DFT results

r2SCAN meta-GGA gives Hg2O2HBr (space group Cmmm, no. 65) a nearest-neighbour bond length d(O–H) of 1.18 Å, a nearest-neighbour bond length d(Hg–O) of 2.00 Å and a nearest-neighbour bond length d(Hg–Br) of 3.38 Å.

r2SCAN meta-GGA gives Na4Yb2GeP4 (space group Cc) a nearest-neighbour bond length d(Ge–P) of 2.32 Å, a nearest-neighbour bond length d(Na–P) of 2.77 Å and a nearest-neighbour bond length d(Yb–P) of 2.86 Å.

r2SCAN meta-GGA predicts that MnBa2S3F2 (space group Pnma, no. 62) has a nearest-neighbour bond length d(Mn–S) of 2.15 Å and a nearest-neighbour bond length d(Ba–F) of 2.65 Å.

r2SCAN meta-GGA gives FeMnHf2 (space group P4/mmm, no. 123) a nearest-neighbour bond length d(Hf–Fe) of 2.80 Å and a nearest-neighbour bond length d(Hf–Mn) of 2.80 Å.

r2SCAN meta-GGA predicts that zirconium(IV) pyrophosphate (ZrP2O7) (space group P2_1/c, no. 14) has a nearest-neighbour bond length d(P–O) of 1.51 Å and a nearest-neighbour bond length d(Zr–O) of 2.06 Å.

r²SCAN+rVV10 predicts that C14H13N5O2S (space group P-1, no. 2) has a nearest-neighbour bond length d(C–H) of 1.08 Å, a nearest-neighbour bond length d(O–N) of 1.22 Å, a nearest-neighbour bond length d(C–N) of 1.31 Å, a smallest nitrogen–nitrogen separation d_min of 1.36 Å, a smallest carbon–carbon separation d_min of 1.38 Å and a nearest-neighbour bond length d(C–S) of 1.74 Å.

r2SCAN meta-GGA predicts that MgNa4TeO6 (space group C2, no. 5) has a nearest-neighbour bond length d(Te–O) of 1.95 Å, a nearest-neighbour bond length d(Mg–O) of 2.13 Å and a nearest-neighbour bond length d(Na–O) of 2.27 Å.

r2SCAN meta-GGA gives Fe4DySi2 (space group Pnnm, no. 58) a nearest-neighbour bond length d(Fe–Si) of 2.36 Å, a smallest iron–iron separation d_min of 2.41 Å and a nearest-neighbour bond length d(Dy–Si) of 2.89 Å.

r2SCAN meta-GGA predicts that Sn3IrCa (space group I4mm, no. 107) has a nearest-neighbour bond length d(Ir–Sn) of 2.52 Å and a nearest-neighbour bond length d(Ca–Sn) of 3.47 Å.

r²SCAN+rVV10 predicts that VRb2CsSe4 (space group I-42m, no. 121) has a nearest-neighbour bond length d(V–Se) of 2.29 Å, a nearest-neighbour bond length d(Rb–Se) of 3.33 Å and a nearest-neighbour bond length d(Cs–Se) of 3.47 Å.

r2SCAN meta-GGA predicts that Ti2Ce3N6 (space group I4/mmm, no. 139) has a nearest-neighbour bond length d(Ti–N) of 1.91 Å and a nearest-neighbour bond length d(Ce–N) of 2.37 Å.

r²SCAN+rVV10 predicts that C32H36Cl2N4O4Ru (space group P-1, no. 2) has a nearest-neighbour bond length d(H–O) of 0.98 Å, a nearest-neighbour bond length d(H–C) of 1.08 Å, a nearest-neighbour bond length d(C–O) of 1.22 Å, a nearest-neighbour bond length d(N–C) of 1.30 Å, a smallest carbon–carbon separation d_min of 1.38 Å and a nearest-neighbour bond length d(N–Ru) of 2.07 Å.

r2SCAN meta-GGA gives AlY2Ca (space group P4/mmm, no. 123) a nearest-neighbour bond length d(Y–Al) of 3.12 Å and a smallest calcium–calcium separation d_min of 3.54 Å.

r2SCAN meta-GGA predicts that ZnPdCoHf (space group F-43m, no. 216) has a nearest-neighbour bond length d(Co–Zn) of 2.69 Å, a nearest-neighbour bond length d(Hf–Co) of 2.69 Å and a nearest-neighbour bond length d(Hf–Pd) of 2.69 Å.

r²SCAN+U predicts that CuMoO4 (space group P2/c) has a nearest-neighbour bond length d(Mo–O) of 1.79 Å and a nearest-neighbour bond length d(Cu–O) of 1.92 Å.

r2SCAN meta-GGA predicts that LaYCo2Si2 (space group P4mm) has a nearest-neighbour bond length d(Co–Si) of 2.33 Å, a nearest-neighbour bond length d(Y–Co) of 2.86 Å and a nearest-neighbour bond length d(La–Co) of 3.04 Å.